Calculated properties

[r2SCAN+rVV10//rev-vdW-DF2] solid iridium formation via IrF6(g) + 3/2 SiH4(g) → Ir(s) + 3/2 SiF4(g) + 3 H2(g) (remark: this method missed its lab check, putting depositions too far uphill): electronic energy of reaction = -14.21 eV, Gibbs free energy change at 200 °C for gaseous reactants and products each at 1 bar = -15.28 eV, Gibbs free energy change at 300 °C for gaseous reactants and products each at 1 bar = -15.48 eV, Gibbs free energy change at 400 °C for gaseous reactants and products each at 1 bar = -15.70 eV
[r2SCAN+rVV10//rev-vdW-DF2] the reaction Ru(cymene)(chd)(g) + 32 N2O(g) → Ru(s) + 16 CO2(g) + 11 H2(g) + 32 N2(g), chd: 1,3-cyclohexadiene, cymene: p-cymene (remark: this method missed its lab check, putting depositions too far uphill): electronic energy of reaction = -73.39 eV, Gibbs free energy change at 200 °C for gaseous reactants and products each at 1 bar = -94.24 eV, Gibbs free energy change at 300 °C for gaseous reactants and products each at 1 bar = -97.87 eV, Gibbs free energy change at 400 °C for gaseous reactants and products each at 1 bar = -101.59 eV
[RPBE//rev-vdW-DF2] reaction Rh(acac)(CO)2(g) + 3 N2H4(g) → Rh(s) + 4 CO(g) + 7/2 H2(g) + 3 N2(g) + 3 CH4(g), acac: acetylacetonate (remark: this method missed its lab check, putting depositions too far uphill): electronic energy of reaction = -0.74 eV, Gibbs free energy change at 200 °C for gaseous reactants and products each at 1 bar = -8.36 eV, Gibbs free energy change at 300 °C for gaseous reactants and products each at 1 bar = -9.64 eV, Gibbs free energy change at 400 °C for gaseous reactants and products each at 1 bar = -10.94 eV
[RPBE//rev-vdW-DF2] reaction MoOCl3(g) + 8/3 SiH(CH3)3(g) → Mo(s) + 7/3 SiCl(CH3)3(g) + 1/3 SiCl2(g) + CO(g) + 17/6 H2(g) (remark: this method missed its lab check, putting depositions too far uphill): electronic energy of reaction = 0.92 eV, Gibbs free energy change at 200 °C for gaseous reactants and products each at 1 bar = -0.88 eV, Gibbs free energy change at 300 °C for gaseous reactants and products each at 1 bar = -1.18 eV, Gibbs free energy change at 400 °C for gaseous reactants and products each at 1 bar = -1.48 eV
[RPBE//rev-vdW-DF2] reaction Ni(iPr-amd)2(g) + Si2H6(g) → NiSi2(s) + 2 CH3CH(CH3)NCCH2(g) + 2 CH3CN(g) + C2H2(g) + 7 H2(g), iPr-amd: N,N'-diisopropylacetamidinate (remark: this method missed its lab check, putting depositions too far uphill): electronic energy of reaction = 5.46 eV, Gibbs free energy change at 200 °C for gaseous reactants and products each at 1 bar = -2.79 eV, Gibbs free energy change at 300 °C for gaseous reactants and products each at 1 bar = -4.21 eV, Gibbs free energy change at 400 °C for gaseous reactants and products each at 1 bar = -5.65 eV
[optB88-vdW//rev-vdW-DF2] reaction 3 MoO2Br2(g) + 4 SiHCl3(g) + 4 H2(g) → MoSi2(s) + 2 MoOBr3(g) + 2 SiCl4(g) + 4 HCl(g) + 4 H2O(g) (remark: this method missed its lab check, putting depositions too far uphill): electronic energy of reaction = 2.96 eV, Gibbs free energy change at 200 °C for gaseous reactants and products each at 1 bar = 2.76 eV, Gibbs free energy change at 300 °C for gaseous reactants and products each at 1 bar = 2.59 eV, Gibbs free energy change at 400 °C for gaseous reactants and products each at 1 bar = 2.42 eV
[RPBE//rev-vdW-DF2] reaction 13/3 AlH3(N(CH3)3)(g) + TiI4(g) → Al3Ti(s) + 4/3 AlI3(g) + 13/3 N(CH3)3(g) + 13/2 H2(g) (remark: this method missed its lab check, putting depositions too far uphill): electronic energy of reaction = -1.66 eV, Gibbs free energy change at 200 °C for gaseous reactants and products each at 1 bar = -5.78 eV, Gibbs free energy change at 300 °C for gaseous reactants and products each at 1 bar = -6.57 eV, Gibbs free energy change at 400 °C for gaseous reactants and products each at 1 bar = -7.38 eV